At the DFT-r2SCAN level, Zr6Pd7Ga16 in Fm-3m shows a closest Pd–Ga contact distance of 2.54 Å and a closest Zr–Ga contact distance of 2.82 Å.
At the r2SCAN+rVV10 level, FrPtSb in P21/c shows a volume per atom of 34.9 Å³ per atom.
At the r2SCAN+rVV10 level, Rb₃InPu₃S₈ in R3̄m shows an abs(CQ) for In of 9.94 MHz and a highest ν_NQR(In) of 1.66 MHz.
At the r2SCAN+U+rVV10 level, CsPuVCl₆ in P312 shows an energy separation to the next valence band of the same spin of 0.17 eV and an absolute energy difference between the majority- and minority-spin VBMs of 0.18 eV.
At the DFT-r2SCAN level, Nb2Cr4Si5 in Ibam shows a free-carrier plasma frequency of 1.54 eV, an RMS Fermi velocity of 1.53 ×10⁵ m/s, a λ × ρ0 of 34.1 ×10⁻¹⁶ Ω m², a lowest plasma frequency ωp of 1.11 eV, a largest principal value of ωp of 1.91 eV and a ρλ product along the best axis of 22.4 ×10⁻¹⁶ Ω m².
At the DFT-r2SCAN level, CaMg₈Rh₄ in I4/mmm shows an unscreened Drude ħω_p of 4.45 eV, a lowest unscreened intraband plasma energy over electric-field directions of 3.57 eV, an energy of the lowest plasmon mode of 10.69 eV, a plasmonic figure of merit −ε′/ε″ at 633 nm of 0.40, a solar absorptivity of the opaque material of 38 % and a visible light transmission (VLT) through a 10 nm film of 36 %.
At the DFT-r2SCAN level, Sr₄Ir₂Zn₃ in C2/m shows a reflectivity (450 nm) of 40 %, a reflectivity (550 nm) of 45 %, a reflectivity (633 nm) of 49 % and a reflectivity (650 nm) of 49 %.
According to DFT-r2SCAN, MgHf₄Ru₅ in P4/mmm has a position of the reflectivity dip of 500 nm and a reflectivity at the dip wavelength of 44 %.